Calculated properties

Calculations on the reaction Al(CH3)3F* → Al(CH3)3* + F* on Al-terminated Al3Ti(110) with r²SCAN+rVV10//rev-vdW-DF2 (remark: the same calculation in rev-vdW-DF2 missed its lab check) yield an intrinsic activation energy of the surface step, from the adsorbed reactant of 0.82 eV.